DFT (r2SCAN) run on Sr2HfO4 (space group P42/ncm) finished: bulk over shear modulus = 2.02, longitudinal sound speed = 5.74 km/s, transverse sound speed = 3.13 km/s, mean sound speed = 3.49 km/s, Debye temperature = 420 K, minimum lattice thermal conductivity = 1.1 W/(m K)
r²SCAN+rVV10 run on La3BiN (space group P63/mmc) (remark: metallic, and in good metals electrons carry most of the heat) finished: bulk over shear modulus = 2.07, longitudinal sound speed = 3.48 km/s, transverse sound speed = 1.88 km/s, mean sound speed = 2.10 km/s, Debye temperature = 210 K, minimum lattice thermal conductivity = 0.45 W/(m K)
DFT (r2SCAN) run on Sc4PSeS2 (space group P2/m) (remark: metallic, and in good metals electrons carry most of the heat) finished: bulk over shear modulus = 1.59, longitudinal sound speed = 6.75 km/s, transverse sound speed = 3.95 km/s, mean sound speed = 4.38 km/s, Debye temperature = 491 K, minimum lattice thermal conductivity = 1.2 W/(m K)
DFT (r2SCAN) run on Mg5In6 (space group P-1) (remark: metallic, and in good metals electrons carry most of the heat) finished: bulk over shear modulus = 2.53, longitudinal sound speed = 3.65 km/s, transverse sound speed = 1.86 km/s, mean sound speed = 2.08 km/s, Debye temperature = 215 K, minimum lattice thermal conductivity = 0.49 W/(m K)
DFT (r2SCAN) run on trigonal Y2Sc3S4 (space group P-3m1) (remark: metallic, and in good metals electrons carry most of the heat) finished: bulk over shear modulus = 1.85, longitudinal sound speed = 6.26 km/s, transverse sound speed = 3.51 km/s, mean sound speed = 3.90 km/s, Debye temperature = 425 K, minimum lattice thermal conductivity = 0.99 W/(m K)
r²SCAN+rVV10 run on AgMg2GaTe4 (space group I-42m) finished: bulk over shear modulus = 2.96, longitudinal sound speed = 3.60 km/s, transverse sound speed = 1.74 km/s, mean sound speed = 1.95 km/s, Debye temperature = 183 K, minimum lattice thermal conductivity = 0.39 W/(m K)
DFT (r2SCAN) run on tetragonal Hf5Fe4Ir (space group P4/mmm) (remark: metallic, and in good metals electrons carry most of the heat) finished: bulk over shear modulus = 2.14, longitudinal sound speed = 4.47 km/s, transverse sound speed = 2.40 km/s, mean sound speed = 2.68 km/s, Debye temperature = 317 K, minimum lattice thermal conductivity = 0.82 W/(m K)
DFT (r2SCAN) run on tetragonal Zr5Ru4In (space group P4/mmm) (remark: metallic, and in good metals electrons carry most of the heat) finished: bulk over shear modulus = 2.23, longitudinal sound speed = 5.26 km/s, transverse sound speed = 2.79 km/s, mean sound speed = 3.12 km/s, Debye temperature = 352 K, minimum lattice thermal conductivity = 0.87 W/(m K)
r²SCAN+U run on orthorhombic FeOF (space group Pnma) finished: bulk over shear modulus = 2.69, longitudinal sound speed = 6.09 km/s, transverse sound speed = 3.04 km/s, mean sound speed = 3.41 km/s, Debye temperature = 443 K, minimum lattice thermal conductivity = 1.3 W/(m K)
DFT (r2SCAN) run on orthorhombic Ca3Ir2Zn9 (space group Immm) (remark: metallic, and in good metals electrons carry most of the heat) finished: bulk over shear modulus = 2.17, longitudinal sound speed = 4.03 km/s, transverse sound speed = 2.15 km/s, mean sound speed = 2.40 km/s, Debye temperature = 274 K, minimum lattice thermal conductivity = 0.68 W/(m K)
DFT (r2SCAN) run on V2IrSi2 (space group P4/mbm) (remark: metallic, and in good metals electrons carry most of the heat) finished: bulk over shear modulus = 1.47, longitudinal sound speed = 6.44 km/s, transverse sound speed = 3.85 km/s, mean sound speed = 4.26 km/s, Debye temperature = 529 K, minimum lattice thermal conductivity = 1.4 W/(m K)
DFT (r2SCAN) run on ZrAu2Zn6 (space group C2/m) (remark: metallic, and in good metals electrons carry most of the heat) finished: bulk over shear modulus = 3.02, longitudinal sound speed = 3.77 km/s, transverse sound speed = 1.81 km/s, mean sound speed = 2.03 km/s, Debye temperature = 241 K, minimum lattice thermal conductivity = 0.65 W/(m K)
DFT (r2SCAN) run on tetragonal BaCa2Ag3 (space group P4/mmm) (remark: metallic, and in good metals electrons carry most of the heat) finished: bulk over shear modulus = 2.25, longitudinal sound speed = 3.21 km/s, transverse sound speed = 1.70 km/s, mean sound speed = 1.90 km/s, Debye temperature = 187 K, minimum lattice thermal conductivity = 0.40 W/(m K)
r²SCAN+rVV10 run on BiAl2Te4 (space group P4/nnc) finished: bulk over shear modulus = 1.26, longitudinal sound speed = 2.85 km/s, transverse sound speed = 1.77 km/s, mean sound speed = 1.95 km/s, Debye temperature = 181 K, minimum lattice thermal conductivity = 0.34 W/(m K)
DFT (r2SCAN) run on orthorhombic Ca2Co3Rh2B4 (space group Fmmm) (remark: metallic, and in good metals electrons carry most of the heat) finished: bulk over shear modulus = 1.59, longitudinal sound speed = 6.96 km/s, transverse sound speed = 4.07 km/s, mean sound speed = 4.51 km/s, Debye temperature = 587 K, minimum lattice thermal conductivity = 1.6 W/(m K)
DFT (r2SCAN) run on Mg2Ir3PtSi4 (space group P-4m2) (remark: metallic, and in good metals electrons carry most of the heat) finished: bulk over shear modulus = 3.35, longitudinal sound speed = 5.03 km/s, transverse sound speed = 2.32 km/s, mean sound speed = 2.62 km/s, Debye temperature = 311 K, minimum lattice thermal conductivity = 0.86 W/(m K)
DFT (r2SCAN) run on trigonal BaPdAsO6 (space group P312) (remark: metallic, and in good metals electrons carry most of the heat) finished: bulk over shear modulus = 2.92, longitudinal sound speed = 5.40 km/s, transverse sound speed = 2.62 km/s, mean sound speed = 2.94 km/s, Debye temperature = 360 K, minimum lattice thermal conductivity = 1.0 W/(m K)
r²SCAN+rVV10 run on hexagonal Ba3Ca3As4P2 (space group P-62m) finished: bulk over shear modulus = 2.13, longitudinal sound speed = 4.21 km/s, transverse sound speed = 2.26 km/s, mean sound speed = 2.53 km/s, Debye temperature = 241 K, minimum lattice thermal conductivity = 0.50 W/(m K)
DFT (r2SCAN) run on cubic RuIrZnGa (space group F-43m) (remark: metallic, and in good metals electrons carry most of the heat) finished: bulk over shear modulus = 2.34, longitudinal sound speed = 5.24 km/s, transverse sound speed = 2.74 km/s, mean sound speed = 3.06 km/s, Debye temperature = 383 K, minimum lattice thermal conductivity = 1.1 W/(m K)
r²SCAN+rVV10 run on trigonal WMoSe4 (space group P-3m1) finished: bulk over shear modulus = 1.40, longitudinal sound speed = 3.54 km/s, transverse sound speed = 2.14 km/s, mean sound speed = 2.36 km/s, Debye temperature = 257 K, minimum lattice thermal conductivity = 0.58 W/(m K)
DFT (r2SCAN) run on tetragonal Ni3Pt (space group P4/mmm) (remark: metallic, and in good metals electrons carry most of the heat) finished: bulk over shear modulus = 2.43, longitudinal sound speed = 5.17 km/s, transverse sound speed = 2.67 km/s, mean sound speed = 2.98 km/s, Debye temperature = 389 K, minimum lattice thermal conductivity = 1.1 W/(m K)
r²SCAN+U+rVV10 run on monoclinic Cs3CoCl7 (space group P21/c) finished: bulk over shear modulus = 2.22, longitudinal sound speed = 2.96 km/s, transverse sound speed = 1.57 km/s, mean sound speed = 1.75 km/s, Debye temperature = 168 K, minimum lattice thermal conductivity = 0.35 W/(m K)
DFT (r2SCAN) run on tetragonal TbBi2O4Cl (space group P4/mmm) finished: bulk over shear modulus = 1.92, longitudinal sound speed = 3.97 km/s, transverse sound speed = 2.20 km/s, mean sound speed = 2.45 km/s, Debye temperature = 285 K, minimum lattice thermal conductivity = 0.71 W/(m K)
DFT (r2SCAN) run on trigonal MoPd2Au2 (space group P-3m1) (remark: metallic, and in good metals electrons carry most of the heat) finished: bulk over shear modulus = 6.34, longitudinal sound speed = 3.82 km/s, transverse sound speed = 1.38 km/s, mean sound speed = 1.57 km/s, Debye temperature = 185 K, minimum lattice thermal conductivity = 0.57 W/(m K)
DFT (r2SCAN) run on Ti4Ga2AlGe5 (space group I-4m2) (remark: metallic, and in good metals electrons carry most of the heat) finished: bulk over shear modulus = 1.38, longitudinal sound speed = 6.07 km/s, transverse sound speed = 3.68 km/s, mean sound speed = 4.07 km/s, Debye temperature = 482 K, minimum lattice thermal conductivity = 1.2 W/(m K)
DFT (r2SCAN) run on monoclinic YZn11Ge (space group C2/m) (remark: metallic, and in good metals electrons carry most of the heat) finished: bulk over shear modulus = 2.03, longitudinal sound speed = 4.46 km/s, transverse sound speed = 2.43 km/s, mean sound speed = 2.71 km/s, Debye temperature = 324 K, minimum lattice thermal conductivity = 0.83 W/(m K)
DFT (r2SCAN) run on Lu2Pd2Pb (space group P4/mbm) (remark: metallic, and in good metals electrons carry most of the heat) finished: bulk over shear modulus = 3.12, longitudinal sound speed = 3.39 km/s, transverse sound speed = 1.60 km/s, mean sound speed = 1.81 km/s, Debye temperature = 194 K, minimum lattice thermal conductivity = 0.48 W/(m K)
DFT (r2SCAN) run on Hf2Ru3Sb2 (space group R3m) finished: bulk over shear modulus = 1.99, longitudinal sound speed = 5.14 km/s, transverse sound speed = 2.82 km/s, mean sound speed = 3.14 km/s, Debye temperature = 356 K, minimum lattice thermal conductivity = 0.87 W/(m K)
DFT (r2SCAN) run on tetragonal BaPr2PdO5 (space group P4/mbm) finished: bulk over shear modulus = 2.26, longitudinal sound speed = 5.34 km/s, transverse sound speed = 2.82 km/s, mean sound speed = 3.15 km/s, Debye temperature = 377 K, minimum lattice thermal conductivity = 0.99 W/(m K)
DFT (r2SCAN) run on L12 YbIn3 (remark: metallic, and in good metals electrons carry most of the heat) finished: bulk over shear modulus = 1.56, longitudinal sound speed = 3.30 km/s, transverse sound speed = 1.94 km/s, mean sound speed = 2.15 km/s, Debye temperature = 221 K, minimum lattice thermal conductivity = 0.48 W/(m K)
DFT (r2SCAN) run on tetragonal Mg4AuSn3 (space group P4/mmm) (remark: metallic, and in good metals electrons carry most of the heat) finished: bulk over shear modulus = 4.59, longitudinal sound speed = 3.43 km/s, transverse sound speed = 1.41 km/s, mean sound speed = 1.59 km/s, Debye temperature = 169 K, minimum lattice thermal conductivity = 0.44 W/(m K)
DFT (r2SCAN) run on Cs3(NH3)4F3 (space group I-43d) finished: bulk over shear modulus = 2.64, longitudinal sound speed = 3.35 km/s, transverse sound speed = 1.68 km/s, mean sound speed = 1.88 km/s, Debye temperature = 243 K, minimum lattice thermal conductivity = 0.70 W/(m K)